- Ag4Zn5Al (space group P4/mmm), (110) surface, 7.9 Å film: AM05 density of states within about 0.2 eV of the Fermi level 0.317 states/eV per atom
- triclinic Zn2Sn4Pb2SeS7 (space group P1): PET-OMat-S (machine-learned potential) volume 26.6 Å³ per atom
- AgGaP2SeS5 (space group P1): HSE06+D3 calculated band gap 2.07 eV
- tetragonal Cd2RaP2 (space group I4/mmm), neutral native cadmium interstitial, 25-atom cell, from the pure elements: PET-MAD-S 1.6 (machine-learned potential) defect formation energy 3.53 eV